DFT results

According to HSE06+D3(BJ), interstitial hydrogen close to the interface of a-HfO2 on 1L WS2 (monolayer WS2, 0.4 Å from interface 2, O CN = 1 at q = +1, Hf CN = 1 at q = -1) (remark: one site in one model; one charge is only metastable; this method missed its lab check) has a thermodynamic charge transition level ε(+1/0) relative to the valence band maximum of monolayer WS2 of 4.21 eV, a trap depth ε(+1/0) below the monolayer WS2 CBM of -2.14 eV, a trap energy ET − EV for the +1/0 transition, with respect to the a-HfO2 valence band of 5.56 eV, an E_CBM(a-HfO2) − ε(+1/0) of 0.00 eV, a thermodynamic charge transition level ε(+1/-1) relative to the valence band maximum of monolayer WS2 of 2.79 eV and a trap depth ε(+1/-1) below the monolayer WS2 CBM of -0.72 eV.